Calculated properties

When O-deficient site (V_O) with added F close to the a-HfO2/a-SiO2 interface (depth in a-SiO2 = 1.5 Å, relative to interface 1) is calculated with HSE (remark: one site in one model; not checked against measurements), the passivation reaction energy (negative if exothermic) exchanging atoms with F2 molecules (Fermi level at mid-gap of amorphous HfO2) is -4.85 eV and the passivation reaction energy (negative if exothermic) from HF, releasing 1/2 H2 (Fermi level at mid-gap of amorphous HfO2) is -1.94 eV.

When a Si dangling bond (backed by three O) with added F near the interface of nitrided SiO2 on Si(110) (depth in a-SiO2 = 6.1 Å, relative to interface 1) is calculated with HISS (remark: one site in one model; the site was built around H, so may be tight; a lower structure may be missing; not checked against measurements), the passivation reaction energy (negative if exothermic) exchanging atoms with F2 molecules (Fermi level at mid-gap of Si) is -6.43 eV and the passivation reaction energy (negative if exothermic) from HF, releasing 1/2 H2 (Fermi level at mid-gap of Si) is -3.39 eV.

When a •N≡Ga3 dangling bond with an added F, near the interface of Al2SiO5 on GaN(0001) (d = 1.2 Å into GaN, interface 2: N-polar GaN(000-1)/Al2SiO5) is calculated with HISS (remark: one site in one model; the site was built around H, so may be tight; a lower structure may be missing; the passivant doesn't stay bonded at the defect; the defect moves or rebonds away from this site; its depth differs with its charge; not checked against measurements), the passivation reaction energy (negative if exothermic) exchanging atoms with F2 molecules (Fermi level at mid-gap of GaN) is -2.84 eV and the passivation reaction energy (negative if exothermic) from HF, releasing 1/2 H2 (Fermi level at mid-gap of GaN) is 0.20 eV.

When O-deficient site (V_O) with added F close to the a-HfO2/a-InGaZn4O7 interface (depth in a-HfO2 = 0.2 Å, relative to interface 1) is calculated with HSE (remark: one site in one model; the defect moves or rebonds away from this site; a lower structure may be missing; its depth differs with its charge; not checked against measurements), the passivation reaction energy (negative if exothermic) exchanging atoms with F2 molecules (Fermi level at mid-gap of amorphous InGaZn4O7) is -1.95 eV and the passivation reaction energy (negative if exothermic) from HF, releasing 1/2 H2 (Fermi level at mid-gap of amorphous InGaZn4O7) is 0.95 eV.

We ran r²SCAN on a Si dangling bond (backed by two Si and one O) with added F near the interface of Al-doped HfO2/SiO2 on Si(001) (depth 0.6 Å in the Si, upper (001) face against SiO2, interface 1) (remark: one site in one model; the site was built around H, so may be tight; a lower structure may be missing; not checked against measurements) and found that its passivation reaction energy (negative if exothermic) exchanging atoms with F2 molecules (Fermi level at mid-gap of Si) is -5.42 eV and its passivation reaction energy (negative if exothermic) from HF, releasing 1/2 H2 (Fermi level at mid-gap of Si) is -2.60 eV.

When defect complex of C_O and F near the interface of amorphous HfO2 on amorphous In2O3 (depth in a-In2O3 = 6.4 Å, relative to interface 1) is calculated with HSE (remark: one site in one model; includes a wider rearrangement of the stack; a lower state of another sort isn't counted; an unsure charge correction; its depth differs with its charge; not checked against measurements), the passivation reaction energy (negative if exothermic) exchanging atoms with F2 molecules (Fermi level at mid-gap of amorphous In2O3) is -2.28 eV and the passivation reaction energy (negative if exothermic) from HF, releasing 1/2 H2 (Fermi level at mid-gap of amorphous In2O3) is 0.62 eV.

When a nitrogen dangling bond with three Ga neighbours plus an added F atom, near the interface of Si3N4 grown on the polar faces of GaN (d = 1.0 Å into GaN, interface 2: N-polar GaN(000-1)/Si3N4) is calculated with HSE (remark: one site in one model; the site was built around H, so may be tight; a lower structure may be missing; the passivant doesn't stay bonded at the defect; the defect moves or rebonds away from this site; its depth differs with its charge; not checked against measurements), the passivation reaction energy (negative if exothermic) exchanging atoms with F2 molecules (Fermi level at mid-gap of GaN) is -1.62 eV and the passivation reaction energy (negative if exothermic) from HF, releasing 1/2 H2 (Fermi level at mid-gap of GaN) is 1.28 eV.

We ran HISS on a V_O carrying 2 extra F atoms near the Si4O5N2/Si(001) heterointerface (depth in a-Si4O5N2 = 4.7 Å, relative to interface 1) (remark: one site in one model; the defect moves or rebonds away from this site; its rebonding leaves an atom further out short of a bond; its depth differs with its charge; not checked against measurements) and found that its passivation reaction energy (negative if exothermic) exchanging atoms with F2 molecules (Fermi level at mid-gap of Si) is -11.70 eV and its passivation reaction energy (negative if exothermic) from 2 HF, releasing H2 (Fermi level at mid-gap of Si) is -5.62 eV.

When F at an O vacancy near the interface of SiO2 with the polar faces of 4H-SiC (2.6 Å into a-SiO2 from interface 1, SiO2/4H-SiC(0001) (Si face)) is calculated with HISS (remark: one site in one model; not checked against measurements), the passivation reaction energy (negative if exothermic) exchanging atoms with F2 molecules (Fermi level at mid-gap of 4H-SiC) is -4.58 eV and the passivation reaction energy (negative if exothermic) from HF, releasing 1/2 H2 (Fermi level at mid-gap of 4H-SiC) is -1.54 eV.

We ran HSE on an N dangling bond (backed by three Ga) with added F near the interface of Al2O3 on GaN(0001) (1.2 Å into the GaN from interface 2, the N face, (000-1), of GaN against Al2O3) (remark: one site in one model; the site was built around H, so may be tight; a lower structure may be missing; the passivant doesn't stay bonded at the defect; the defect moves or rebonds away from this site; its depth differs with its charge; not checked against measurements) and found that its passivation reaction energy (negative if exothermic) exchanging atoms with F2 molecules (Fermi level at mid-gap of GaN) is -2.24 eV and its passivation reaction energy (negative if exothermic) from HF, releasing 1/2 H2 (Fermi level at mid-gap of GaN) is 0.67 eV.

When a Ge dangling bond (backed by three Ge) with added F near the interface of GeO2 on Ge(001) (1.4 Å into the Ge from interface 2) is calculated with HSE (remark: one site in one model; the site was built around H, so may be tight; a lower structure may be missing; not checked against measurements), the passivation reaction energy (negative if exothermic) exchanging atoms with F2 molecules (Fermi level at mid-gap of Ge) is -3.13 eV and the passivation reaction energy (negative if exothermic) from HF, releasing 1/2 H2 (Fermi level at mid-gap of Ge) is -0.22 eV.

We ran r²SCAN on an N vacancy with added F near the interface of Si3N4 on the polar faces of Al0.25Ga0.75N (1.4 Å into the Al0.25Ga0.75N from interface 1, the metal face, (0001), of Al0.25Ga0.75N against Si3N4) (remark: one site in one model; not checked against measurements) and found that its passivation reaction energy (negative if exothermic) exchanging atoms with F2 molecules (Fermi level at mid-gap of Al0.25Ga0.75N) is -4.15 eV and its passivation reaction energy (negative if exothermic) from HF, releasing 1/2 H2 (Fermi level at mid-gap of Al0.25Ga0.75N) is -1.33 eV.

We ran r²SCAN on V_O with 2 added F near the a-La2O3/a-SiO2 interface (depth in a-La2O3 = 0.5 Å, relative to interface 1) (remark: one site in one model; not checked against measurements) and found that its passivation reaction energy (negative if exothermic) exchanging atoms with F2 molecules (Fermi level at mid-gap of amorphous La2O3) is -10.53 eV and its passivation reaction energy (negative if exothermic) from 2 HF, releasing H2 (Fermi level at mid-gap of amorphous La2O3) is -4.89 eV.